Task: estimate the r2SCAN+rVV10 result for Ni2FeTe6 (C2/m).
Answer: formation energy per atom -0.17 eV atom⁻¹

Task: estimate the DFT (r2SCAN) result for Co5Ni (Cmmm).
Answer: volume per atom 10.8 Å³ per atom

Q: What does r2SCAN+rVV10 give for Cs2RhNp2Se6 (P-1)?
A: The calculated band gap in the semiconducting spin channel is 1.77 eV.

Task: estimate the r2SCAN+rVV10 result for Cs2Ac2ZrSe6 (C2/m).
Answer: avg. Bader charge (Cs) 0.80 e, avg. Bader charge (Ac) 1.99 e, avg. Bader charge (Zr) 2.10 e and avg. Bader charge (Se) -1.28 e

Task: estimate the DFT (r2SCAN) result for MnRu3Ir12 (P4/mmm).
Answer: magnetic moment 0.17 Bohr magnetons per atom

Q: What does DFT (r2SCAN) give for YSc2Hf3N6 (C2/m)?
A: The formation energy per atom is -2.05 eV atom⁻¹.

Task: estimate the DFT (r2SCAN) result for TiIr6Zn5 (Cmmm).
Answer: CIE 1976 lightness 74, colour parameter a* 0.00, CIELAB yellow-blue coordinate b* -5 and C* (CIELAB color) 5

Q: What does DFT (r2SCAN) give for ZrTa14W (Cmmm)?
A: The worst-axis ρ_0λ is 7.90 ×10⁻¹⁶ Ω m².